Computed values

Sc2Pt (Pnma) by DFT (r2SCAN) => bare conduction-electron plasma energy E_p 2.19 eV, unscreened plasma energy (minimum over polarisation directions) 1.64 eV, lowest plasmon frequency 13.26 eV, plasmonic FOM (−Re ε/Im ε) at 633 nm 0.01, solar absorptance of an opaque sample 49 %, daylight transmission at 10 nm thickness 31 %
PdAu2Zn6 (Immm) by DFT (r2SCAN) => bare conduction-electron plasma energy E_p 7.47 eV, unscreened plasma energy (minimum over polarisation directions) 6.36 eV, lowest plasmon frequency 10.67 eV, plasmonic FOM (−Re ε/Im ε) at 633 nm 1.8, solar absorptance of an opaque sample 20 %, daylight transmission at 10 nm thickness 32 %
Pd2CuSi4 (R-3m) by DFT (r2SCAN) => bare conduction-electron plasma energy E_p 6.36 eV, unscreened plasma energy (minimum over polarisation directions) 5.47 eV, lowest plasmon frequency 18.48 eV, plasmonic FOM (−Re ε/Im ε) at 633 nm 0.19, solar absorptance of an opaque sample 35 %, daylight transmission at 10 nm thickness 27 %
Y3Ni3Al8 (C2/m) by DFT (r2SCAN) => bare conduction-electron plasma energy E_p 3.00 eV, unscreened plasma energy (minimum over polarisation directions) 2.46 eV, lowest plasmon frequency 15.22 eV, plasmonic FOM (−Re ε/Im ε) at 633 nm 0.02, solar absorptance of an opaque sample 42 %, daylight transmission at 10 nm thickness 23 %
Sc5Cu2Te (I4/mcm) by DFT (r2SCAN) => bare conduction-electron plasma energy E_p 1.52 eV, unscreened plasma energy (minimum over polarisation directions) 0.98 eV, lowest plasmon frequency 14.39 eV, plasmonic FOM (−Re ε/Im ε) at 633 nm 0.07, solar absorptance of an opaque sample 46 %, daylight transmission at 10 nm thickness 34 %
NbPdPt (Imm2) by DFT (r2SCAN) => bare conduction-electron plasma energy E_p 6.15 eV, unscreened plasma energy (minimum over polarisation directions) 4.07 eV, lowest plasmon frequency 11.97 eV, solar absorptance of an opaque sample 40 %, daylight transmission at 10 nm thickness 19 %, hyperbolic bandwidth 0.00 eV
BaRhSi3 (I4mm) by DFT (r2SCAN) => bare conduction-electron plasma energy E_p 4.08 eV, lowest plasmon frequency 14.63 eV, plasmonic FOM (−Re ε/Im ε) at 633 nm 0.59, solar absorptance of an opaque sample 40 %, daylight transmission at 10 nm thickness 38 %, hyperbolic bandwidth 0.00 eV
Ca6ZnIn5 (Cmmm) by DFT (r2SCAN) => bare conduction-electron plasma energy E_p 5.46 eV, unscreened plasma energy (minimum over polarisation directions) 4.55 eV, lowest plasmon frequency 10.76 eV, plasmonic FOM (−Re ε/Im ε) at 633 nm 0.72, solar absorptance of an opaque sample 33 %, daylight transmission at 10 nm thickness 36 %